Calculated properties

formula, system, theory, remark, result
hydrogen interstitial in low-density a-InGaZnO4 with a density of 5.53 g cm⁻³, -, HISS, a learned potential made the glass; not checked against measurements; only 11 of 32 sites gave a value; in r2SCAN it would probably ionise first at some sites; a larger cell would probably lower r2SCAN's barrier at some sites, "inter-site standard deviation of the lowest single-step barrier, metal-bound H to hydroxyl, charge -1 0.34 eV"
"dried a-SiO2 with strained, exposed Si atoms and 1.4 free OH groups per nm²", "surface O atom (bonded to Si, and to Al of the adsorbate; 1.0 Å below the adsorbate-free surface's top heavy atom) beside reacted AlMe3 (split into C2H6Al (on O) and CH3 (on Si)), coverage = 0.69/nm2", PBEsol ΔSCF on r2SCAN+rVV10 geometries, "its lab check passed, but had no case like this; one small patch, and a learned potential made the glass; the surface is metastable, as it has a lower form; other products may be lower", O 1s XPS peak position on a binding-energy scale zeroed at the adsorbate-free surface's vacuum level and calibrated with one measured line 536.62 eV; O 1s relative binding energy (substrate line set to zero) -1.56 eV